DFT results

- VZn8 in I4/mmm, tetragonal: r²SCAN bulk modulus 96 GPa
- V7Se12 in C2/m, monoclinic: r2SCAN+rVV10 bulk modulus 48 GPa
- ScFeCo in Imma, orthorhombic: r²SCAN bulk modulus 130 GPa
- Mg2FePt5 in Pbam: r²SCAN bulk modulus 187 GPa
- La5YS6 in C2/m, monoclinic: r²SCAN bulk modulus 86 GPa
- Be2SnSiAs4 in I-4, tetragonal: r²SCAN bulk modulus 75 GPa
- BaCo2V2O8 in I41/acd: r2SCAN+U bulk modulus 97 GPa
- Cu8As in I4/mmm, tetragonal: r²SCAN bulk modulus 150 GPa
- DyCuPb in P63/mmc: r²SCAN bulk modulus 77 GPa
- Co2TiIn in Fm-3m, cubic: r²SCAN bulk modulus 149 GPa
- YSc2Se3 in Immm, orthorhombic: r²SCAN bulk modulus 86 GPa
- ScNi3 in R-3m, rhombohedral: r²SCAN bulk modulus 167 GPa
- YNiCu4 in P-6m2, hexagonal: r²SCAN bulk modulus 133 GPa
- thulium dihydride in Fm-3m, cubic: r²SCAN bulk modulus 95 GPa
- AgAuCd2 in Fm-3m, cubic: r²SCAN bulk modulus 99 GPa
- C4H12O10Sr in P-1, triclinic: r2SCAN+rVV10 bulk modulus 31 GPa
- CoTeSe in P2_13, cubic: r²SCAN bulk modulus 75 GPa
- CaY3Pt4 in Pm: r²SCAN bulk modulus 99 GPa
- Ti2CBi in Pmmn: r2SCAN+rVV10 bulk modulus 68 GPa
- La2NiRh in Amm2, orthorhombic: r²SCAN bulk modulus 69 GPa
- Hf6Ni7Al16 in Fm-3m, cubic: r²SCAN bulk modulus 146 GPa
- Ba3Cu2Fe2O5Se2 in I4/mmm: r²SCAN bulk modulus 92 GPa
- NbFe4Al in F-43m, cubic: r²SCAN bulk modulus 153 GPa
- ZnGa4Al7 in P-3m1, trigonal: r²SCAN bulk modulus 80 GPa